At the r2SCAN meta-GGA level, Ba3FeSn2O9 (space group P-3m1) (at 5 GPa) shows a theoretical band-gap energy of 0.00 eV.